tetragonal Sr2Ag2SeSF2 (space group No. 129) | DD-RSH-CAM with spin-orbit coupling | computed DD-RSH-CAM minimum direct gap minus fundamental gap: 0.00 eV
CsSc3Sb2Te2 (space group R-3m) | r²SCAN+rVV10 | magnetic moment per atom: 0.00 μB per atom